Computed values

We ran r²SCAN on non-crystalline S$_{36}$Ge$_{32}$Se$_{32}$ (remark: a learned potential made the glass) and found that its static dielectric constant is 6.91. When non-crystalline Nb$_{2}$O$_{5}$-TiO$_{2}$ (48.5 mol% TiO$_{2}$, balance Nb$_{2}$O$_{5}$) is calculated with r²SCAN+rVV10 (remark: a learned potential made the glass), the material density is 4.176 g/cm^3, the elastic modulus (E) is 82.5 GPa, the avg. CN of cations is 5.52, the average distance between bonded atoms is 1.950 angstrom and the formation energy E$_{f}$ is -2.97 eV/atom. When non-crystalline Ta$_{2}$O$_{5}$-TeO$_{2}$ (30.5 mol% TeO$_{2}$, balance Ta$_{2}$O$_{5}$) is calculated with r²SCAN+rVV10 (remark: a learned potential made the glass), the material density is 7.192 g/cm^3, the elastic modulus (E) is 85.6 GPa, the avg. CN of cations is 5.37, the average distance between bonded atoms is 1.956 angstrom and the formation energy E$_{f}$ is -2.72 eV/atom. We ran r²SCAN with HSE06's shift on non-crystalline Se$_{48}$Ge$_{46}$In$_{6}$ (remark: a learned potential made the glass; this method failed a lab check: Tauc gap, between like materials) and found that its theoretical Tauc gap is 0.809 eV. We ran r²SCAN+rVV10 on non-crystalline TiO$_{2}$-SiO$_{2}$ (48 mol% SiO$_{2}$, balance TiO$_{2}$) (remark: a learned potential made the glass) and found that its material density is 2.957 g/cm^3, its elastic modulus (E) is 74.6 GPa, its avg. CN of cations is 4.52, its average distance between bonded atoms is 1.761 angstrom and its formation energy E$_{f}$ is -3.10 eV/atom. When non-crystalline SnO$_{2}$-In$_{2}$O$_{3}$-ZrO$_{2}$ (15.9 mol% ZrO$_{2}$ and 13.6 mol% In$_{2}$O$_{3}$, balance SnO$_{2}$) is calculated with r²SCAN (remark: a learned potential made the glass), the static dielectric constant is 16.4. We ran r²SCAN+rVV10 on non-crystalline Si$_{57}$N$_{20}$H$_{16}$O$_{7}$ (2.526 g/cm3) (remark: a learned potential made the glass) and found that its elastic modulus (E) is 126 GPa, its average distance between bonded atoms is 2.017 angstrom, its formation energy E$_{f}$ is -0.508 eV/atom and its pressure (p) is 3.8 GPa. We ran r²SCAN on non-crystalline TiO$_{2}$-HfO$_{2}$-SiO$_{2}$ (21 mol% HfO$_{2}$ and 17 mol% SiO$_{2}$, balance TiO$_{2}$) (remark: a learned potential made the glass) and found that its static dielectric constant is 19.6. We ran r²SCAN+rVV10 on non-crystalline Se$_{81}$Ga$_{19}$ (remark: a learned potential made the glass) and found that its material density is 4.430 g/cm^3, its elastic modulus (E) is 18.0 GPa, its average CN is 2.55, its average distance between bonded atoms is 2.401 angstrom and its formation energy E$_{f}$ is -0.220 eV/atom. When non-crystalline ZrO$_{2}$-SiO$_{2}$-La$_{2}$O$_{3}$ (35.7 mol% SiO$_{2}$ and 8.1 mol% La$_{2}$O$_{3}$, balance ZrO$_{2}$) is calculated with r²SCAN (remark: a learned potential made the glass), the static dielectric constant is 17.1. When amorphous Fe58Co27Nb10P5 is calculated with r²SCAN (remark: a learned potential made the glass), the material density is 7.975 g/cm^3, the average CN is 12.6, the average distance between bonded atoms is 2.604 angstrom and the formation energy E$_{f}$ is 0.0361 eV/atom. We ran r²SCAN with HSE06's shift on amorphous Sb32Te50Se18 (remark: a learned potential made the glass) and found that its n(1550 nm) is 4.558. We ran r²SCAN+rVV10 on amorphous Zn72Hf28 oxide (remark: a learned potential made the glass) and found that its material density is 6.999 g/cm^3, its elastic modulus (E) is 107 GPa, its avg. CN of cations is 4.82, its average distance between bonded atoms is 2.034 angstrom and its formation energy E$_{f}$ is -2.32 eV/atom. We ran r²SCAN on amorphous In36Zn35Sn29 oxide (remark: a learned potential made the glass) and found that its static dielectric constant is 15.2. When amorphous Sn41Zn39Ga20 oxide is calculated with r²SCAN with HSE06's shift (remark: a learned potential made the glass), the n(633 nm) is 2.032. We ran r²SCAN+rVV10 on non-crystalline S$_{85}$Sn$_{10}$Si$_{5}$ (remark: a learned potential made the glass) and found that its material density is 2.538 g/cm^3, its elastic modulus (E) is 14.5 GPa, its average CN is 2.38, its average distance between bonded atoms is 2.231 angstrom and its formation energy E$_{f}$ is -0.120 eV/atom.